Calculations on Zn6InGa6 (space group Immm, orthorhombic) with DFT (r2SCAN) yield an ω_p of 7.78 eV, a square root of the mean-square Fermi velocity of 11.3 ×10⁵ m/s, a figure of merit ρ_0λ of 9.73 ×10⁻¹⁶ Ω m², a ħω_p,min of 7.00 eV, a highest plasma frequency ω_p in any direction of 8.25 eV and a best-axis ρλ of 8.85 ×10⁻¹⁶ Ω m².
Calculations on Na2YbNb2O7 (space group Imm2) with DFT (r2SCAN) yield an ω_p of 1.48 eV, a square root of the mean-square Fermi velocity of 1.31 ×10⁵ m/s, a figure of merit ρ_0λ of 69.9 ×10⁻¹⁶ Ω m², a ħω_p,min of 0.02 eV, a highest plasma frequency ω_p in any direction of 1.87 eV and a best-axis ρλ of 44.2 ×10⁻¹⁶ Ω m².
Calculations on RhAsO4 (space group Cmmm, orthorhombic) with DFT (r2SCAN) yield an ω_p of 1.10 eV, a square root of the mean-square Fermi velocity of 2.47 ×10⁵ m/s, a figure of merit ρ_0λ of 116 ×10⁻¹⁶ Ω m², a ħω_p,min of 0.95 eV, a highest plasma frequency ω_p in any direction of 1.22 eV and a best-axis ρλ of 98.8 ×10⁻¹⁶ Ω m².
With DFT (r2SCAN), we obtain for CaAuSb (space group P6_3mc, hexagonal) an ω_p of 1.14 eV, a square root of the mean-square Fermi velocity of 7.41 ×10⁵ m/s, a figure of merit ρ_0λ of 302 ×10⁻¹⁶ Ω m², a ħω_p,min of 0.44 eV, a highest plasma frequency ω_p in any direction of 1.36 eV and a best-axis ρλ of 218 ×10⁻¹⁶ Ω m².
With DFT (r2SCAN), we obtain for Ti5Rh4Cu (space group P4/mmm, tetragonal) an ω_p of 4.24 eV, a square root of the mean-square Fermi velocity of 3.17 ×10⁵ m/s, a figure of merit ρ_0λ of 9.22 ×10⁻¹⁶ Ω m², a ħω_p,min of 1.97 eV, a highest plasma frequency ω_p in any direction of 5.00 eV and a best-axis ρλ of 6.67 ×10⁻¹⁶ Ω m².
With DFT (r2SCAN), we obtain for Pd3AgAu2 (space group Cmmm, orthorhombic) an ω_p of 6.01 eV, a square root of the mean-square Fermi velocity of 7.24 ×10⁵ m/s, a figure of merit ρ_0λ of 10.8 ×10⁻¹⁶ Ω m², a ħω_p,min of 5.63 eV, a highest plasma frequency ω_p in any direction of 6.23 eV and a best-axis ρλ of 9.76 ×10⁻¹⁶ Ω m².
With DFT (r2SCAN), we obtain for Sc6Ag2Al (space group Immm) an ω_p of 1.80 eV, a square root of the mean-square Fermi velocity of 1.86 ×10⁵ m/s, a figure of merit ρ_0λ of 31.4 ×10⁻¹⁶ Ω m², a ħω_p,min of 1.72 eV, a highest plasma frequency ω_p in any direction of 1.89 eV and a best-axis ρλ of 30.5 ×10⁻¹⁶ Ω m².
With DFT (r2SCAN), we obtain for Pd8AsS2 (space group C2/m) an ω_p of 3.00 eV, a square root of the mean-square Fermi velocity of 2.96 ×10⁵ m/s, a figure of merit ρ_0λ of 18.1 ×10⁻¹⁶ Ω m², a ħω_p,min of 2.26 eV, a highest plasma frequency ω_p in any direction of 3.66 eV and a best-axis ρλ of 13.0 ×10⁻¹⁶ Ω m².